Calculated properties

YTaO2S2 (R-3m, #166); r2SCAN (remark: doubtful); density of states within about 0.2 eV of the Fermi level 0.039 states/eV per atom
Ta3NbO10 (Amm2, #38), -2.4% biaxial strain in the (001) plane; PBEsol; theoretical smallest direct gap 3.020 eV
SnGe4SeTe4 (Cm, #8), +1% biaxial strain in the (010) plane; r2SCAN (remark: doubtful); mean electron mass 0.24 m_e
SnSSe, two-dimensional structure; WC (remark: doubtful: the gap is so narrow that the bands may be crossed or inverted); theoretical smallest direct gap 0.587 eV
RuCoSi (Pm, #6); r²SCAN+rVV10; density of states within about 0.4 eV of the Fermi level 0.828 states/eV per atom
HfTi5N6 (C2/m), +0.8% biaxial strain in the (010) plane; GFN1-xTB (tight binding); energy relative to the unstrained cell 1.647 meV/atom; mean in-plane stress, positive in tension 3.131 GPa
V3Mo2B (P4132, #213); PBE; energy of formation 0.01 eV/atom
CoNi3Si8 (Pmmm, #47), -2% biaxial strain in the (001) plane; PET-OMAD-S (machine-learned potential); volume 12.5 Å³/atom